| Formula | Space group | Theory | Heat of formation [eV per atom] |
|---|---|---|---|
| Tl$_2$Pd$_3$AuSe$_6$ (thallium palladium gold selenide) | P$\bar{3}$m1, #164 | r2SCAN+rVV10 | -0.3 |
| LuCu | Pm-3m | r²SCAN | -0.3 |
| BaRh2Ge2 | I4/mmm | r²SCAN | -0.8 |
| cubic TaSrO$_3$ | - | r²SCAN | -3.1 |
| intermetallic Na$_4$BaBi$_2$ | R$\bar{3}$m, #166 | r2SCAN+rVV10 | -0.7 |
| LuNiC$_2$ (lutetium nickel carbide) | Amm2, #38 | r²SCAN | -0.4 |
| intermetallic LiNiPt$_2$Sn$_2$ | Cmmm, #65 | r²SCAN | -0.4 |
| L21 InCu$_2$Y | - | r²SCAN | -0.4 |
| intermetallic Mg$_5$Sn$_3$ | P4/nmm, #129 | r²SCAN | -0.2 |
| RhTeBr | Pnma, #62 | r²SCAN | -0.4 |
| ZrV2H3 | R-3 | r²SCAN | -0.3 |
| AcTeSe | P4/nmm, #129 | r2SCAN+rVV10 | -1.9 |
| BeZrTe (beryllium zirconium telluride) | I4/mmm, #139 | r2SCAN+rVV10 | -0.4 |
| CsCu$_4$S$_3$ (cesium copper sulfide) | P4/mmm, #123 | r²SCAN | -0.5 |
| MgMn$_2$B$_4$ (magnesium manganese boride) | Immm, #71 | r²SCAN | -0.3 |
| KAgO (potassium silver oxide) | Ibam, #72 | r2SCAN+rVV10 | -0.8 |